{"formula": "bulk AlSb (F-43m) in which Te substitutes for 6.25% of the Sb (N_Te = 1.1×10²¹ cm⁻³)", "case": "regular array of uncharged dopant atoms, r2SCAN+rVV10-optimized cell of the undoped host, spin-orbit effects omitted", "xc": "LAK on r²SCAN geometries", "remark": "not checked against measurements", "Fermi velocity relative to that of the undoped band, corrected for supercell zone folding": 0.98, "spectral weight of the unfolded band at the Fermi surface [%]": 93, "Te character of the band at the Fermi surface [%]": 6.2, "contribution of the replaced host atom to the band at the Fermi surface before doping [%]": 3.5}
{"formula": "cubic BN (F-43m) with Ge on 1.56% of the B sites (1.3×10²¹ cm⁻³)", "case": "periodic array of neutral dopants, at the undoped r2SCAN lattice, no spin-orbit coupling", "xc": "TASK on r²SCAN geometries", "remark": "not checked against measurements", "Fermi velocity relative to that of the undoped band, corrected for supercell zone folding": 0.99, "spectral weight of the unfolded band at the Fermi surface [%]": 97, "Ge character of the band at the Fermi surface [%]": 6.5, "contribution of the replaced host atom to the band at the Fermi surface before doping [%]": 0.9}
{"formula": "2H-MoSe₂ (space group P63/mmc) with Te replacing 2.08% of the Se atoms (6.7×10²⁰ cm⁻³)", "case": "periodically doped bulk layered solid, neutral dopants, cell held at the pristine r2SCAN+rVV10 size and shape, no spin-orbit interaction", "xc": "LAK on r²SCAN+rVV10 geometries", "remark": "not checked against measurements", "ratio of doped to pristine conduction band velocity where EF would lie with one electron per dopant, corrected for the array's zone folding": 1.02, "spectral weight of the unfolded conduction band at the level corresponding to one electron per dopant [%]": 99, "Te character of the CB (at EF for 1 e⁻ per dopant) [%]": 1.0, "host CB weight on the substitution site before doping (at EF for one electron per dopant) [%]": 0.5}
{"formula": "bulk ZnSe (F-43m) in which P substitutes for 6.25% of the Se (N_P = 1.4×10²¹ cm⁻³)", "case": "regularly spaced neutral dopants, constrained to the pristine r2SCAN cell, no SO coupling", "xc": "TASK on r²SCAN geometries", "remark": "not checked against measurements; the mass is rough, as the band is strongly mixed", "Fermi velocity relative to that of the undoped band, corrected for supercell zone folding": 1.02}
{"formula": "AlSb (F-43m) with C replacing 3.12% of the Sb atoms (5.4×10²⁰ cm⁻³)", "case": "regular array of uncharged dopant atoms, r2SCAN+rVV10-optimized cell of the undoped host, spin-orbit effects omitted", "xc": "LAK on r²SCAN geometries", "remark": "not checked against measurements", "Fermi velocity relative to that of the undoped band, corrected for supercell zone folding": 0.98, "spectral weight of the unfolded band at the Fermi surface [%]": 86, "C character of the band at the Fermi surface [%]": 0.5, "contribution of the replaced host atom to the band at the Fermi surface before doping [%]": 2.7}
{"formula": "AlP (F-43m) with C replacing 3.12% of the P atoms (7.6×10²⁰ cm⁻³)", "case": "regularly spaced neutral dopants, constrained to the pristine r2SCAN cell, no SO coupling", "xc": "TASK on r²SCAN geometries", "remark": "not checked against measurements", "Fermi velocity relative to that of the undoped band, corrected for supercell zone folding": 0.98, "spectral weight of the unfolded band at the Fermi surface [%]": 97, "C character of the band at the Fermi surface [%]": 2.1, "contribution of the replaced host atom to the band at the Fermi surface before doping [%]": 2.6}
{"formula": "MgZnO₂ (Pmc21) with F replacing 6.25% of the O atoms, i.e. 2.6×10²¹ F atoms per cm³", "case": "ordered alloy, periodic array of neutral dopants, site beside 2 Mg and 2 Zn, at the undoped r2SCAN lattice, site symmetry m, no spin-orbit coupling", "xc": "TASK on r²SCAN geometries", "remark": "not checked against measurements; another form is close in energy, and other methods may prefer it", "Fermi velocity relative to that of the undoped band, corrected for supercell zone folding": 0.99, "spectral weight of the unfolded band at the Fermi surface [%]": 95, "F character of the band at the Fermi surface [%]": 2.6, "contribution of the replaced host atom to the band at the Fermi surface before doping [%]": 3.5}
{"formula": "Zn₂SnO₄ (P₄₁₂₂) with Mo at 1.5×10²¹ cm⁻³ on 6.25% of Zn sites", "case": "uncharged dopants in a regular array, each next to 6 oxygen atoms, r2SCAN lattice as before doping, SOC ignored", "xc": "TASK on r²SCAN geometries", "remark": "not checked against measurements", "Fermi velocity relative to that of the undoped band, corrected for supercell zone folding": 0.96, "spectral weight of the unfolded band at the Fermi surface [%]": 97, "Mo character of the band at the Fermi surface [%]": 2.1, "contribution of the replaced host atom to the band at the Fermi surface before doping [%]": 0.9}
{"formula": "α-Ga₂O₃ (R-3c) with 1.56 at.% of the Ga sublattice occupied by Nb (6.5×10^20 cm^-3)", "case": "regularly spaced neutral dopants, constrained to the pristine r2SCAN cell, no SO coupling", "xc": "TASK on r²SCAN geometries", "remark": "not checked against measurements", "ratio of doped to pristine conduction band velocity where EF would lie with one electron per dopant, corrected for the array's zone folding": 0.90, "spectral weight of the unfolded conduction band at the level corresponding to one electron per dopant [%]": 75, "Nb character of the CB (at EF for 1 e⁻ per dopant) [%]": 11, "host CB weight on the substitution site before doping (at EF for one electron per dopant) [%]": 0.9}
{"formula": "GaP (F-43m) with Be on 3.12% of the Ga sites (7.7×10²⁰ cm⁻³)", "case": "periodic array of neutral dopants, at the undoped r2SCAN lattice, no spin-orbit coupling", "xc": "LAK on r²SCAN geometries", "remark": "not checked against measurements", "Fermi velocity relative to that of the undoped band, corrected for supercell zone folding": 0.99, "spectral weight of the unfolded band at the Fermi surface [%]": 99, "Be character of the band at the Fermi surface [%]": 0.8, "contribution of the replaced host atom to the band at the Fermi surface before doping [%]": 0.8}
{"formula": "Be-doped GaAlAs₂ (P-4m2, 3.12% of Ga sites substituted, 3.4×10²⁰ cm⁻³)", "case": "chemically ordered alloy, periodic neutral impurities, r2SCAN lattice of the undoped host, spin-orbit coupling neglected", "xc": "TASK on r²SCAN geometries", "remark": "not checked against measurements", "Fermi velocity relative to that of the undoped band, corrected for supercell zone folding": 0.99, "spectral weight of the unfolded band at the Fermi surface [%]": 98, "Be character of the band at the Fermi surface [%]": 0.5, "contribution of the replaced host atom to the band at the Fermi surface before doping [%]": 0.4}
{"formula": "anatase TiO₂:Hf (I41/amd) with Hf_Ti on 1.56% of Ti sites, 4.6×10²⁰ cm⁻³", "case": "regularly spaced neutral dopants, constrained to the pristine r2SCAN cell, no SO coupling", "xc": "LAK on r²SCAN geometries", "remark": "not checked against measurements", "ratio of doped to pristine conduction band velocity where EF would lie with one electron per dopant, corrected for the array's zone folding": 1, "spectral weight of the unfolded conduction band at the level corresponding to one electron per dopant [%]": 98, "Hf character of the CB (at EF for 1 e⁻ per dopant) [%]": 0.1, "host CB weight on the substitution site before doping (at EF for one electron per dopant) [%]": 1.5}